crystal, space group, system, method, remark, result
the reaction HCOOH* → HCOO* + H* on Mo(110) precovered with 2.3 acac per nm², -, "1.75 nm² cell, acac: acetylacetonate", harmonic transition-state theory on r2SCAN+rVV10//rev-vdW-DF2, the same calculation in rev-vdW-DF2 missed its lab check on clean surfaces' barriers; the layer has a lower arrangement that the search missed; any barrier to entering the layer is left out, "log10 of the probability of reaction per impinging gas molecule at 300 °C, provided the layer does not block it 0.0"
stibnite S3Sb2, -, As_i defect, DD-RSH-CAM, a lower state may be missing; a charge may not be stable; an unsure finite-size correction; this method missed its lab check, E(+5/+3) - E_VBM 0.23 eV; E_CBM - E(+5/+3) 1.58 eV
ZrC, Fm-3m, "dissolved Cr, rich limits set by the pure elements or spontaneous vacancies, ignoring other compounds", RPBE on r2SCAN geometries, not checked against measurements, "Q_int (equilibrium, Zr-rich, from the most stable site) 4.76 eV; Q_int (equilibrium, C-rich, from the most stable site) 5.63 eV"
Nb, #229, "titanium replacing niobium at the pure edge (1/2)⟨111⟩ dislocation, Burgers vector 1/2⟨111⟩, line along ⟨112⟩, glide plane (110), one defect per 8.0 Å of line", RPBE on PBEsol geometries, the same calculation in r2SCAN missed its lab check in other metals, binding energy to the dislocation (positive = attractive) 0.25 eV
first intermediate in the aqueous cleavage of the Si-O bond of Si(C6H5)(OH)2-OSiH3 (a cluster model of a low-k film or a silane's monolayer) by water (helped by H3PO4), -, "3 further explicit waters, etchant at 1 mol/L, associative path; at this point: adduct", B3LYP-D4/C-PCM, -, distance between the central Si and the leaving O 1.727 Å
4H-CSi, #186, "nearest-neighbor Mg_Si–P_C pair, on the quasi-cubic site of C and the quasi-cubic site of Si, net spin 1 μB at charge 0 and 0 μB at charge -1", HISS, "such barriers missed their lab check, and real ones can be far lower", "ΔEb for electron capture, q = 0 (classical, from potential energy curves along the configuration coordinate) 2.15 eV; Marcus barrier height for electron trapping at the defect with charge 0 2.23 eV; Marcus hole-capture barrier, q = -1 0.22 eV"
nickel occupying ruthenium sites at a Σ7 (321)/[-111] symmetrical tilt boundary in RuAl with the CsCl structure, -, 1.0 solute atoms per nm², LAK + Landauer transport, the same calculation in r2SCAN missed its lab check on pure metals' clean boundaries; may not be converged, ΔγGB (specific resistance change from the clean GB) -0.21 fΩ m²; AR 0.974 fΩ m²; average reflection probability R 57.1 %; Landauer conductance per unit area 0.5855 ×10¹⁵ S/m²
amorphous In-Ga-O with In:Ga = 1:5, -, "O atom (bonded to 3 Ga; 2.38 Å from the defect) at an O vacancy with one H 4.1 Å away (charge +1; as H on metal; the missing O was bonded to 3 Ga; the metals nearest to the vacant site are Ga at 2.2 Å, Ga at 2.6 Å, Ga at 2.9 Å, Ga at 3.1 Å and Ga at 3.1 Å)", r2SCAN, "not checked against measurements; a learned potential made the glass; without the cell's charged background, about 0.2 eV higher per unit of positive charge; with the core hole its sign may differ", initial-state contribution to the O 1s binding energy shift from the average over O atoms in the defect-free film 0.14 eV; initial-state O 1s core-level shift (CLS) from the same atom's binding energy in the pristine structure -0.19 eV
bare Ir(111), -, "band of the umbrella of CH3 bonded to Si (3 modes per cell) at the reacting site after the step SiHMe3 → SiMe3* + H*, 1.0 nm² cell", r2SCAN+rVV10, such values missed their lab check in r2SCAN+rVV10; the product may have lower forms, harmonic wavenumber of the lowest mode in the band 1244 1/cm; max. harmonic freq. in the band 1257 1/cm
gaseous GeMe3(NC4H8), -, name: trimethyl(pyrrolidino)germane, binary-encounter-Bethe (BEB) theory on G0W0 levels//ωB97X-D3(BJ), not checked against measurements, total ionisation cross section σ_ion for 10 eV electrons 0.348 Å²; total ionisation cross section σ_ion for 12 eV electrons 1.18 Å²; total ionisation cross section σ_ion for 15 eV electrons 4.01 Å²; total ionisation cross section σ_ion for 20 eV electrons 10.3 Å²; total ionisation cross section σ_ion for 30 eV electrons 19.1 Å²; total ionisation cross section σ_ion for 50 eV electrons 26.0 Å²
surface-fluorinated monoclinic HfO2(001) bearing 7.6 bridging fluorine atoms per square nanometer, -, "C atom (bonded to 2 O and C) of intact adsorbed acetic acid, coverage 0.95 per nm²", r2SCAN on r2SCAN+rVV10 geometries, "one of several forms of this termination; the surface is metastable, as it has a lower form; less sure, as electrons probably drifted into a level that the hole pulls down", Bader charge of C with the core hole (hole charge included) 0.46 e; core-hole-induced increase in the adsorbate's Bader electron count (overestimates CT) 0.21
"GaN with dual cation substitution by Be (8.33%) and Hf (8.33%) in the layered-hexagonal (h-BN-type) phase, layers held planar", -, "stress-free, one quasi-random Ga40Be4Hf4N48 cell", r2SCAN+rVV10, not checked against measurements, lattice constant a 3.296 Å; lattice constant c 4.747 Å
zinc-blende InP, #216, "Ta_In defect, net spin 1 μB at charge +1 and 2 μB at charge 0", HSE06, such energies were too low in their lab check, "photon energy of vertical emission on electron capture at charge +1, if radiative 0.29 eV; Franck-Condon photoionization energy for electron release from charge 0 0.53 eV; vertical optical emission energy, defect to valence band, charge 0 before capture 0.82 eV; vertical absorption energy for exciting a valence band electron to the defect at charge +1 1.06 eV"
the gas-phase dissociation Y(NH2)(NMe2)2 → Y(NMe2)2 + NH2, -, -, PBE0-D3(BJ)//ωB97X-D3(BJ), not checked against measurements, dissociation energy at 0 K 3.99 eV
amorphous 2:1:1 indium-gallium-zinc oxide, -, "Ga atom (bonded to 4 O; 2.72 Å from the defect) at an O vacancy (charge +2; the missing O was bonded to 2 Ga and 1 Zn; nearest metals Ga at 1.8 Å, Zn at 1.9 Å, Ga at 2.7 Å, Ga at 2.7 Å and Ga at 3.4 Å)", r2SCAN, "not checked against measurements; a learned potential made the glass; without the cell's charged background, about 0.2 eV higher per unit of positive charge; with the core hole its sign may differ", initial-state contribution to the Ga 1s binding energy shift from the average over Ga atoms in the defect-free film 0.63 eV; initial-state Ga 1s core-level shift (CLS) from the same atom's binding energy in the pristine structure 0.34 eV
α-cristobalite SiO2(101) with 4.9 single silanols per nm², -, "band of the Hf-O stretch of OH bonded to Hf (one mode per cell) at the reacting site before the step Hf-O-H* + Ti(OMe)4 → Hf-O-Ti(OMe)3* + MeOH (earlier: HfCl4 binds at O-H and loses Cl as HCl, then H2O replaces the grafted group's Cl with OH, releasing HCl (three times)), 1.6 nm² cell", rev-vdW-DF2, -, average length of the stretching bonds 1.925 Å
amorphous 3:2:1 indium-gallium-zinc oxide, -, hydroxyl's O at interstitial H (charge +1), r2SCAN with half a core hole, such values missed their lab check; a learned potential made the glass; some sites include a lasting rearrangement of the glass, "mean of 32 site-resolved O K-edge NEXAFS onsets (threshold of 0.25 Mb, spectra broadened by 1 eV and calibrated to the experimental peak of ZnO) 533.54 eV; lowest O K-edge XAS onset energy among 32 sites (at a cross section of 0.25 Mb, broadened by 1 eV, aligned to the experimental ZnO peak) 532.40 eV; upper end of the range of oxygen K-edge onsets across 32 sites (defined at 0.25 Mb, 1 eV spectral broadening, energy axis calibrated with the measured ZnO peak) 534.37 eV; standard deviation (1σ) of the O K-edge absorption onset over 32 sites 0.45 eV; average O K-edge XAS onset for the 3 atoms with 1 Ga and 1 Zn nearest neighbors (σ_abs = 0.25 Mb, 1 eV broadening, calibrated against the measured peak of ZnO) 534.05 eV; O K-edge XAS onset energy averaged over the 4 sites coordinated by 2 In (at a cross section of 0.25 Mb, broadened by 1 eV, aligned to the experimental ZnO peak) 533.13 eV"
Sc-doped wurtzite Zn0.67Mg0.33O with Sc on 12.5% of cation sites and charge-compensating vacancies on 6.25% of cation sites, -, "stress-free, one quasi-random Zn23Mg16Sc6O48 cell, single domain", LDA, "the same calculation in r2SCAN+rVV10 missed its lab check; uncertain, as one strain is very soft; functionals disagree widely", 33 component of the piezoelectric strain tensor d 345.0 pm/V
monoclinic HfO2(001) film on an amorphous SiO2 substrate, -, O atom (bonded to 4 Hf at 2.09 to 2.26 Å; 2.1 Å from the defect's centre; 5.2 Å into the monoclinic HfO2 from the interface) at interstitial H (charge -1; 4.5 Å into the monoclinic HfO2 from the interface) in a stack, HSE06 ΔSCF, atoms' shifts narrowly missed their lab check; one small model of the interface, "ΔBE (O 1s, same atom, with defect minus without) -0.63 eV"
hafnium zirconium oxide (HfZrO4), #7, "nearest-neighbor Ga_Hf–N_O pair, polar orthorhombic phase, Hf and Zr in alternate (001) planes, charge +2, on the O site with 2 Hf at 2.12 to 2.24 Å and 2 Zr at 2.15 to 2.26 Å, atom: N with 2 O at 1.44 to 1.47 Å, 1 Ga at 1.96 Å and 2 Zr at 2.44 to 2.84 Å, part of the defect", HSE06 ΔSCF on r2SCAN geometries, such values missed their lab check, N 1s core-level shift with respect to N_O in the -1 charge state 6.47 eV
atomic H adsorbed on Al/Ir-terminated IrAl(110) precovered with 9.8 F per nm², -, 1.02 nm² cell, rev-vdW-DF2, the surface itself rearranges; the layer has a lower arrangement that the search missed; the search may have missed a lower arrangement of the layer; may include a further rebuilding of the surface, adsorbate net charge from Bader charge analysis -0.10 e; ΔWF on adsorption -0.10 eV; largest harmonic frequency of the adsorbed species 2032 1/cm
"lone Sr adatom on a suspended 1H-MoS2 sheet, one layer thick, where the three S columns around one ring are vacant", -, -, HSE06+rVV10 on r2SCAN+rVV10 geometries, the same calculation in r2SCAN+rVV10 missed its lab check; a lower state that displaces an atom of the sheet isn't counted, depth of the deepest binding site below the free-atom energy (positive if bound) 4.75 eV; energy at the most stable site relative to an adatom on the pristine sheet -3.17 eV
amorphous InGaZnO4 of low density (4.75 g/cm³), -, "O atom (bonded to 1 In, 1 Ga and 1 Zn; 2.98 Å from the defect) at an O vacancy holding two H (charge 0; as two H on metals; the missing O was bonded to 1 In and 3 Zn; nearest metals Zn at 1.8 Å, In at 1.9 Å, Zn at 2.0 Å, Zn at 3.2 Å and Zn at 3.2 Å)", r2SCAN, such values missed their lab check; a learned potential made the glass; includes a lasting rearrangement of the glass, NQCC C_Q for ¹⁷O 4.21 MHz; asymmetry parameter η of the electric field gradient tensor 0.56
Al2O3/Si(001), -, O atom (bonded to 1 Si at 1.58 Å and 1 Al at 1.77 Å with an angle of 148°; 3.0 Å from the defect's centre; 0.2 Å into the amorphous Al2O3 from the interface) at a Si dangling bond (backed by two Si and one O) with P in place of the Si (charge -2; 0.5 Å into the Si from the interface) in a stack, HSE06 ΔSCF, atoms' shifts narrowly missed their lab check; one small model of the interface; includes a wider rearrangement of the stack; the defect has rebonded away from its first site, "ΔBE (O 1s, same atom, with defect minus without) -2.02 eV"
amorphous Ga-Zn oxide (Ga:Zn = 5:1), -, "O atom (bonded to 3 Ga; 2.99 Å from the defect) at interstitial H (charge -1; as a hydroxyl; nearest metals Ga at 2.4 Å, Ga at 2.6 Å, Zn at 2.6 Å, Ga at 2.7 Å and Zn at 2.9 Å)", r2SCAN, such values missed their lab check; a learned potential made the glass; metals trap two of the electrons; includes a lasting rearrangement of the glass, NQCC C_Q for ¹⁷O 6.05 MHz; asymmetry parameter η of the electric field gradient tensor 0.10
beta-N4Si3, -, "nearest-neighbor Hf_Si–V_N pair, on the N site with 3 Si neighbours at a mean 1.74 Å, net spin 1 μB at charge -2 and 0 μB at charge -3", HISS, this method missed its lab check, E(-2/-3) - E_VBM 6.24 eV; E_CBM - E(-2/-3) 0.39 eV
TaF5* → TaF4* + F* on Si-terminated TaSi2(10-12) with 15.7 Si/nm² preadsorbed, -, 1.53 nm² cell, RPBE//rev-vdW-DF2, this method puts whole depositions too far uphill; the surface itself rearranges; the layer rearranges into a lower form than its reference; an adsorbed state may be short-lived; the layer has a lower arrangement that the search missed; the layer is metastable, ΔE_rxn (species adsorbed separately) -0.08 eV
Ba/Hf co-doped SrTiO3 perovskite (1 Ba replacing Sr and 1 Hf replacing Ti per 8 f.u.), -, "one quasi-random cell, stress-free, space group R3, pseudocubic axes a ≤ b ≤ c, single domain at 0 K and fixed strain", r2SCAN+rVV10 with PBEsol's Born charges and ε∞, "this method missed its lab check; the cell is polar, so this may be a frozen ferroelectric's response; omits the quantum motion that keeps real SrTiO3 non-polar", lowest principal static k-value 68.4; principal static dielectric constant ε2 (ε1 ≤ ε2 ≤ ε3) 114; largest principal static dielectric constant 114
amorphous In-Ga-O with In:Ga = 3:1, -, "O atom (neighbours Ga at 1.81 Å (which has 4 O), In at 2.19 Å (5 O), In at 2.37 Å (7 O); 2.48 Å from the defect) at an O vacancy holding two H (charge 0; as two H on metals; the missing O was bonded to 2 In and 2 Ga; nearest metals Ga at 1.8 Å, In at 2.3 Å, Ga at 2.5 Å, In at 2.6 Å and Ga at 3.5 Å)", LAK ΔSCF on r2SCAN geometries, not checked against measurements; a learned potential made the glass, O 1s XPS binding energy shift vs. the mean over O atoms in the defect-free film -0.55 eV
a P vacancy near the interface of Al2O3 on In-terminated InP(001), -, "2.0 Å into the InP from interface 1, the upper cation-terminated (001) face of InP against Al2O3, at a site bonded to 4 In", r2SCAN, one site in one model; shallow levels aren't counted; includes a wider rearrangement of the stack; a charge may be bound only by the small cell, "q(EF = E_VBM), InP 1 e; stable charge state at the CBM of InP -1 e"
"(110) face of GaP, otherwise bare", -, "reaction H2(g) + CH3* → H* + CH4(g) (exchange with a surface group; the molecule's H atom bonds to the surface group's C atom, and the rest of the molecule stays on the surface) at a surface Ga atom, a neighbouring P bears H, 1.25 nm² cell", rev-vdW-DF2//r2SCAN+rVV10, not checked against measurements; a state may be no true minimum, "barrier height ΔE‡ referenced to the adsorbed reactant state 1.30 eV; overall barrier for reaction and desorption, taken as the largest uphill energy difference from any earlier to any later state 1.30 eV"
vacant Ge site near the interface between a SiO2 layer and the underlying Si0.5Ge0.5(001) held at the in-plane lattice constant of Si, -, "4.9 Å into the Si0.5Ge0.5 from interface 2, at a site bonded to 2 Ge + 2 Si, Fermi level at the VBM of Si0.5Ge0.5, against Ge", HSE06, one site in one model; not converged with the cell's size; not checked against measurements, formation energy (q = +1) 3.52 eV; formation energy (q = -1) 3.45 eV